First-principles data

[r²SCAN+rVV10] AcS6UZr (space group P-31c, trigonal): net spin moment = 0.0 μB/atom
[DFT (r2SCAN)] Ba3RuO6 (space group P21/c): net spin moment = 0.0 μB/atom